{"formula": "Ag2GeSbS4", "sg": "No. 31", "xc": "HISS", "mean density of states in a window of roughly ±0.4 eV centred on EF [states/eV per atom]": 0.087}
{"formula": "Hf4InC2Sb", "case": "(11-20) film, about 8 Å thick (on the ordered crystal's own axes), with As for the outermost Sb", "xc": "DFT (PBEsol)", "mean density of states in a window of roughly ±0.2 eV centred on EF [states/eV per atom]": 0.528}
{"formula": "Pt2Ni3Cu2Al7", "sg": "No. 38", "xc": "r2SCAN meta-GGA", "remark": "doubtful: it includes the strain energy of another functional's geometry", "formation enthalpy [eV atom⁻¹]": -0.66}
{"formula": "Mg6Y6PdPtAg2Al2", "sg": "No. 174", "xc": "SevenNet-0 (machine-learned potential)", "second-order elastic constant C44 [GPa]": 18.58, "largest normal-mode wavenumber at the simulation cell's Brillouin-zone center [cm⁻¹]": 225.3, "Mg3Y3PtAgAl–Mg3Y3PdAgAl mixing energy (P-6 endmembers as reference) [meV/atom]": 0.642, "Voigt-Reuss-Hill Poisson ratio ν_VRH": 0.377, "speed of sound (longitudinal, polycrystalline) [km s⁻¹]": 3.748, "vt (polycrystal) [km s⁻¹]": 1.668}
{"formula": "OsRuAl4", "sg": "No. 26", "xc": "DFT (PBEsol)", "formation enthalpy [eV atom⁻¹]": -0.51}
{"formula": "ilmenite-type MgGeO3", "sg": "R-3", "case": "Na substituting for Mg, 1 in 8", "xc": "r2SCAN meta-GGA", "cell parameter a [Å]": 4.957, "unit-cell edge length c [Å]": 13.89, "mean dopant–neighbour distance over the 6 closest atoms [Å]": 2.226, "ΔV_atom/V_atom [%]": 1.605}
{"formula": "Sr3Rh2Zn", "sg": "R-3c", "xc": "DFT (PBEsol)", "remark": "doubtful: the average over energy may be far from the value at the Fermi level itself, and can even change the other way", "mean density of states in a window of roughly ±0.4 eV centred on EF [states/eV per atom]": 0.453}
{"formula": "FeCo3Pd3", "sg": "Imm2", "case": "(100) surface, 4.0 Å film", "xc": "r2SCAN meta-GGA", "remark": "doubtful: it includes the strain energy of another functional's geometry", "γ_surf [J/m^2]": 1.97}
{"formula": "Ca2Cu3Zn", "sg": "Fmmm", "case": "neutral Zn vacancy, 36-atom cell, from the pure elements", "xc": "r2SCAN meta-GGA", "energy of formation [eV]": 0.90}
{"formula": "HfPt2Se4TeS", "sg": "No. 1", "xc": "rev-vdW-DF2", "average distance between S and its 3 nearest neighbours [Å]": 2.470}
{"formula": "ordered Zr0.8Ti0.2C", "sg": "No. 139", "case": "(001)-oriented surface, film 11.5 angstroms in thickness", "xc": "r2SCAN+SOC", "γ_surf [J/m^2]": 1.70}
{"formula": "Sc4Pd2AuGa", "sg": "No. 166", "case": "Zn substitutional on Ga (Zn_Ga), substitution level 1/4", "xc": "r2SCAN meta-GGA", "substitution energy E_sub [eV]": 0.57}